## SnGe2O6 in C2, +1% biaxial strain in the (010) plane
MACE-MPA-0 (machine-learned potential) results
strain energy per atom: 0.642 meV atom⁻¹
mean biaxial stress (tension positive): 0.654 GPa

## eta2-AlCu in C2/m, +0.8% biaxial strain in the (100) plane
EAM (force field) results
strain energy per atom: 1.216 meV atom⁻¹
mean biaxial stress (tension positive): 1.797 GPa

## SnPbSi<sub>6</sub> in R3m, #160, -1% equibiaxial strain in (0001)
PBE results
strain energy per atom: 2.426 meV atom⁻¹
mean biaxial stress (tension positive): -1.574 GPa

## 2H-SiC in P63mc, -1% biaxial strain in the (0001) plane
PBE results
strain energy per atom: 4.095 meV atom⁻¹
mean biaxial stress (tension positive): -6.107 GPa

## ScAlO<sub>3</sub> in C2/m, #12, ε_[010] = -3%, uniaxial
PBE results
strain energy per atom: 9.594 meV atom⁻¹
tension-positive uniaxial stress: -9.654 GPa

## Ba<sub>2</sub>ScTaO<sub>6</sub> in P4/mmm, #123, +0.5% equibiaxial strain in (110)
PBE results
strain energy per atom: 0.531 meV atom⁻¹
mean biaxial stress (tension positive): 1.389 GPa

## ordered SrHf<sub>0.5</sub>Ti<sub>0.5</sub>O<sub>3</sub> in P4/mmm, #123, +1% [100] uniaxial strain, lateral dimensions fixed
r²SCAN results
strain energy per atom: 1.183 meV atom⁻¹
tension-positive uniaxial stress: 3.245 GPa

## HfSnS<sub>4</sub> in Cmmm, #65, -2.4% equibiaxial strain in (001)
MACE-MPA-0 (machine-learned potential) results
strain energy per atom: 8.208 meV atom⁻¹
mean biaxial stress (tension positive): -2.384 GPa

## In<sub>3</sub>Al<sub>2</sub>GaSe<sub>4</sub>Te<sub>2</sub>, 2D form, uniaxially strained by +3% along a shortest lattice vector, transverse dimensions unchanged
PBEsol results
strain energy per atom: 5.151 meV atom⁻¹
uniaxial stress as force per unit width (positive for tension): 1.609 N/m

## Ga4AlAs4Sb in Imm2, -1.2% uniaxial strain along [001]
GFN1-xTB (tight binding) results
strain energy per atom: 0.495 meV atom⁻¹
tension-positive uniaxial stress: -0.541 GPa

## high quartz (SiO<sub>2</sub>), biaxially strained by +3% in the (11-20) plane, cell otherwise fixed
non-SCC DFTB (tight binding) results
strain energy per atom: 23.98 meV atom⁻¹
mean biaxial stress (tension positive): 9.342 GPa

## CoNiAl<sub>2</sub> in P4/mmm, #123, biaxially strained by +2.4% in the (100) plane, cell otherwise fixed
EAM (force field) results
strain energy per atom: 14.79 meV atom⁻¹
mean biaxial stress (tension positive): 8.229 GPa

## ordered W<sub>0.5</sub>Mo<sub>0.5</sub>O<sub>3</sub> in P4mm, #99, -1% equibiaxial strain in (001)
PET-OMAD-S (machine-learned potential) results
strain energy per atom: 3.354 meV atom⁻¹
mean biaxial stress (tension positive): -3.810 GPa

## As2Se3, sheet, -2.4% uniaxial strain along a shortest lattice vector
PBEsol results
strain energy per atom: 4.348 meV atom⁻¹
uniaxial stress as force per unit width (positive for tension): -1.633 N/m

## AgBi<sub>2</sub>S<sub>3</sub>Br in P2<sub>1</sub>/m, #11, ε_[100] = +1.2%, uniaxial
SevenNet-0 (machine-learned potential) results
strain energy per atom: 0.115 meV atom⁻¹
tension-positive uniaxial stress: 0.117 GPa

## GeTaVS<sub>6</sub>, 2D form, uniaxial strain ε<sub>yy</sub> = +6%, y in-plane and ⊥ shortest lattice vector
LDA results
strain energy per atom: 24.82 meV atom⁻¹
uniaxial stress as force per unit width (positive for tension): 3.841 N/m

## ordered Sn<sub>0.25</sub>Ge<sub>0.75</sub>Se in Pm, #6, ε_[100] = -2%, uniaxial
LDA results
strain energy per atom: 0.798 meV atom⁻¹
tension-positive uniaxial stress: -0.587 GPa

## Fe<sub>5</sub>Co<sub>2</sub>Pt<sub>2</sub>Ni in P4/mmm, #123, +2% [110] uniaxial strain, lateral dimensions fixed
PBEsol results
remark: doubtful
strain energy per atom: 4.272 meV atom⁻¹

## Ga3AlN4 in Pm, -3% biaxial strain in the (001) plane, other dimensions held
GFN1-xTB (tight binding) results
strain energy per atom: 18.27 meV atom⁻¹
mean biaxial stress (tension positive): -8.158 GPa

## Sb2SeTe2, sheet, +1% biaxial strain in its plane
r²SCAN results
strain energy per atom: 1.589 meV atom⁻¹
average in-plane stress σ<sub>2D</sub> (+ tensile, − compressive): 0.867 N/m

## Pb<sub>4</sub>SnSe<sub>5</sub> in I4/mmm, #139, applied [100]–[001] shear of +2.25%
LDA results
strain energy per atom: 0.757 meV atom⁻¹
shear stress σ<sub>s</sub>: 0.384 GPa

## WTiO<sub>4</sub> in Cmmm, #65, +3% [010] uniaxial strain, lateral dimensions fixed
PET-MAD-S 1.6 (machine-learned potential) results
strain energy per atom: 13.46 meV atom⁻¹
tension-positive uniaxial stress: 12.66 GPa

## ordered Hf<sub>1.5</sub>Zr<sub>0.5</sub>Mo<sub>0.5</sub>W<sub>0.5</sub>N<sub>3</sub> in R3, #146, -1.2% equibiaxial strain in (0001)
MACE-MPA-0 (machine-learned potential) results
strain energy per atom: 4.089 meV atom⁻¹
mean biaxial stress (tension positive): -4.883 GPa

## Hf<sub>2</sub>N in P4<sub>2</sub>/mnm, #136, biaxially strained by +2.25% in the (001) plane, cell otherwise fixed
PBEsol results
remark: doubtful
strain energy per atom: 22.20 meV atom⁻¹